sulvanite VCu₃S₄ by DFT (r2SCAN) -> mean Bader charge on copper atoms 0.53 e, mean Bader charge on vanadium atoms 1.48 e, mean Bader charge on sulfur atoms -0.77 e
Hf₂ON₂ (P1, #1) by DFT (r2SCAN) -> ratio of bulk modulus to shear modulus 2.08, longitudinal sound velocity 5.94 km s⁻¹, transverse sound velocity 3.21 km s⁻¹, average sound speed v_avg 3.59 km s⁻¹, characteristic Debye temperature Θ 458 K, κ_min 1.3 W m-1 K-1